First-principles data

ordered Sn₀.₅Ge₀.₅Sb₂Te₄, 2D slab, +1% uniaxial strain along a shortest lattice vector; DFT-PBE; ionization potential (IP): 4.80 eV
cubic NiGdSb (space group F-43m); PET-OMat-S (machine-learned potential); formation energy: -0.88 eV per atom